| Formula | Symmetry | Case | Functional | Result |
|---|---|---|---|---|
| tetragonal Co₄NaS₄ | I4/m | double counting: fixed, kelvin: 600 | PBEsol+DMFT at 600 K with a fixed double counting | magnetic-ion contribution to the states at the poorer edge of the DMFT gap (0 if there is no gap or a wide band sets it) 0.0 % |
| CsMgPdF5 | Imma | - | r²SCAN+rVV10 | average volume per atom 15.7 Å³ per atom |
| Mn2SnS4 | Cmmm | - | r²SCAN+rVV10 | maximum local magnetic moment 4.30 Bohr magnetons; saturation magnetization 0.00 T; min(E_non-FM) − EFM -101 meV per magnetic atom |
| trigonal AgLuF₄ | P3 | - | DFT-r2SCAN | ε_elec from r2SCAN 2.83 |
| Na4MnOF4 | P4/nmm | - | DFT-r2SCAN | E_f -2.71 eV/atom |
| cubic PtTbSb | F-43m | - | DFT-PBE | ρ 10.83 g/cm3; formation energy ΔEcp relative to the most competing phases -157 meV atom⁻¹; density of states at the Fermi energy 0.00 per eV per atom |
| tetragonal MgK₂Cl₂F₂ | I4/mmm | - | DFT-r2SCAN | ρ 2.58 g/cm3; formation energy ΔEcp relative to the most competing phases 82 meV atom⁻¹ |
| hexagonal Co₆HfBP₃ | P-6m2 | - | DFT-r2SCAN | elastic shear modulus 124.7 GPa; Young's modulus (Y) 320 GPa |
| monoclinic La₂C₃N₆ | C2/m | - | r²SCAN+rVV10 | net magnetic moment μ 0.00 μB per atom |
| monoclinic Ba₄Rb₂S₅ | P2/m | - | r²SCAN+rVV10 | net magnetic moment μ 0.00 μB per atom |
| orthorhombic CoLiN | Pnma | - | a learned potential, on a structure that the potential relaxed and DFT didn't | mean atomic volume of the structure optimised with a machine-learned potential and not with DFT 9.88 Å³ per atom; MLIP formation energy (MLIP-relaxed structure, no DFT relaxation) -0.221 eV/atom; ML-potential decomposition energy (negative if stable, structure relaxed by the potential and not by DFT) 6 meV atom⁻¹ |
| orthorhombic triuranium heptaoxide | Immm | - | DFT-r2SCAN | average volume per atom 11.8 Å³ per atom |